crystal, space group, system, functional, mean outward shift of the defect site's first shell of neighbours [Å], largest shift of a host atom [Å]
MoW₂Si₆, No. 69, "neutral silicon vacancy defect (next to 3 Mo, 5 Si and 2 W), supercell size: 27 atoms", DFT-PBEsol, -0.006, 0.127
cubic TaSrO₃, -, "neutral strontium-on-tantalum antisite, supercell size: 40 atoms", DFT-r2SCAN, 0.153, 0.153
TiZr₂N₃, No. 10, "neutral titanium vacancy defect, supercell size: 24 atoms", DFT-r2SCAN, 0.147, 0.158
Na₄SiGeO₆, No. 8, "neutral sodium vacancy defect (site 2 of 4), supercell size: 24 atoms", DFT (LDA), 0.151, 0.247
ordered MgSe₀.₂₅Te₀.₇₅, No. 156, "neutral magnesium vacancy defect (site 2 of 4), biaxial ε_∥ = -1%, (0001) plane in the ordered lattice's basis, cell size 32 atoms", DFT (LDA), -0.278, 0.369
proustite (silver orthothioarsenite), -, "neutral sulfur vacancy defect, supercell size: 28 atoms", DFT-PBEsol, -0.481, 1.364
AlScY₂O₆, No. 146, "neutral oxygen vacancy defect (next to 1 Al, 1 Sc and 2 Y), supercell size: 40 atoms", DFT-r2SCAN, 0.007, 0.057
SnZrBa₂O₆, No. 225, "neutral zirconium vacancy defect, supercell size: 40 atoms", DFT-PBEsol, 0.074, 0.158
W2Mo2S3Se5, P3m1, "neutral Se vacancy (site 1 of 5), 36-atom cell", rVV10, -0.021, 0.065
Al₄N₃P, No. 38, "neutral nitrogen vacancy defect (site 1 of 2), supercell size: 32 atoms", DFT-PBEsol, 0.115, 0.192
In2PAs, P3m1, "neutral As-on-P antisite, 36-atom cell", DFT-PBEsol, 0.062, 0.075
TiMg₂SiO₆, No. 146, "neutral magnesium-on-titanium antisite, supercell size: 40 atoms", DFT-r2SCAN, 0.075, 0.101
Sn₃Ge₂SiN₈, No. 6, "neutral nitrogen vacancy defect (site 2 of 8), supercell size: 28 atoms", DFT-PBEsol, -0.156, 0.443
CoLiAs, No. 129, "neutral lithium-on-arsenic antisite, supercell size: 24 atoms", DFT-PBEsol, 0.046, 0.144
lanthanum aluminum oxide, No. 74, "neutral lanthanum vacancy defect, supercell size: 40 atoms", DFT-PBEsol, 0.096, 0.259
ordered W₀.₇₅Mo₀.₂₅O₃, No. 75, "neutral molybdenum-on-tungsten antisite (site 3 of 3), supercell size: 32 atoms", DFT-PBEsol, -0.010, 0.015